Computed values

CaZrO3 [R-3, #148]
functional: DFT-HSE06
calculated smallest direct gap: 6.55 eV